r2SCAN-D4//ωB97X-D3(BJ) run on gas-phase dissociative ionization e⁻ + ZnEt2(AsH3) → ZnEt(AsH3)⁺ + C2H5 + 2 e⁻ (remark: not checked against measurements) finished: thermochemical threshold energy at 0 K = 8.07 eV
r2SCAN with a full core hole run on amorphous InGaZnO4 of low density (5.24 g/cm³), random O atom, defect-free (remark: such values missed their lab check; a learned potential made the glass) finished: onset of the O K-edge absorption (where the cross-section reaches 0.25 Mb, with 1 eV broadening, calibrated to ZnO's measured peak, mean over 32 sites) = 532.12 eV, onset of the O K-edge absorption (where the cross-section reaches 0.25 Mb, with 1 eV broadening, calibrated to ZnO's measured peak, lowest of 32 sites) = 531.37 eV, onset of the O K-edge absorption (where the cross-section reaches 0.25 Mb, with 1 eV broadening, calibrated to ZnO's measured peak, highest of 32 sites) = 533.25 eV, scatter (1σ) of the onset of the O K-edge absorption (over 32 sites) = 0.52 eV, onset of the O K-edge absorption (where the cross-section reaches 0.25 Mb, with 1 eV broadening, calibrated to ZnO's measured peak, mean over the 3 sites where it's bonded to 2 Ga and 1 Zn) = 532.72 eV, onset of the O K-edge absorption (where the cross-section reaches 0.25 Mb, with 1 eV broadening, calibrated to ZnO's measured peak, mean over the 3 sites where it's bonded to 2 In and 2 Zn) = 531.73 eV
r2SCAN+rVV10 run on initially clean bixbyite Y₂O₃(111) after adsorption of 6.2 HF/nm², 1.94 nm² slab cell (remark: a rebuilt layer, which a real surface needn't reach; from a provisional projection) finished: mean ICOHP of the intact back bonds to Y before the modification (surface O bonded to 1 H of the added atoms) = -4.43 eV, mean ICOHP of the intact back bonds to Y after the modification (surface O bonded to 1 H of the added atoms) = -2.53 eV
RPBE//rev-vdW-DF2 run on elementary step CH₂CHC(O)CHCHCHC* + O* → CH₂CHC(O)CHCCHC* + OH* on Ni(111) (remark: close to its periodic image, so may depend on the cell's size) finished: activation barrier from the separately adsorbed reactants = 1.55 eV
transition-state theory on optB88-vdW//r2SCAN+rVV10 run on Mo (110), bare, tetrakis(dimethylamido)hafnium adsorbed on a full inhibitor layer of butylphosphonic acid (bound by BuPO3H2 → PC4H10O3* + ½ H2; 5.9 per nm²), in-plane cell area 1.54 nm² (remark: not checked against measurements; with estimated vibrations) finished: log10 of the rate constant of molecular desorption in s⁻¹ (150 °C) = 11.6
transition-state theory on ωB97M-V//r2SCAN+rVV10 run on a-HfO₂ with a surface OH coverage of 6.7 per nm², reaction ethanedithiol → C2H5S2* + H* (by S-H scission; ethanedithiol = 1,2-ethanedithiol), supercell area 1.19 nm², p_gas = 10 Pa (remark: r2SCAN+rVV10 missed its lab check on sticking probabilities; one patch of a glass that a learned potential made; the product can fall back, so it assumes a further step that takes 1 s; with estimated vibrations) finished: log10 of the net rate per site in s⁻¹, ignoring competing reactions (150 °C) = -4.9, log10 of the net rate per site in s⁻¹, ignoring competing reactions (250 °C) = -6.3, log10 of the net rate per site in s⁻¹, ignoring competing reactions (350 °C) = -7.5, log10 of the net rate per site in s⁻¹, ignoring competing reactions (450 °C) = -8.3
r2SCAN+rVV10 run on a shorted capacitor of polar (Pca21) Hf0.5Zr0.5O2 (001) between W(110) electrodes, 8 cation planes thick, ordered alloy, bcc W strained to fit the film, abrupt single-domain model, polarization counted from cubic fluorite, with Ti in place of all the outermost cations at its top interface, at the bottom electrode (remark: this method missed its lab check; includes any change in the interface's bonding) finished: change in the electron barrier on polarization switching (pointing away from the electrode minus toward it) = -0.29 eV, change in the electron barrier on polarization switching (pointing away from the electrode minus toward it, scaled to a thick film) = -0.27 eV, effective screening length = -0.022 Å
HSE06 ΔSCF run on amorphous Al₂O₃ layer on a bixbyite-structured In₂O₃(001) substrate, added F atom (bonded to 1 Al at 1.74 Å; 1.5 Å into the amorphous Al2O3 from the interface) at an O vacancy with added 2 F (charge 0; 0.8 Å into the amorphous Al2O3 from the interface) in a stack (remark: atoms' shifts narrowly missed their lab check; one small model of the interface; includes a wider rearrangement of the stack) finished: core-level F 1s binding energy (from the valence band maximum of bixbyite In2O3, calibrated to one measured line) = 682.12 eV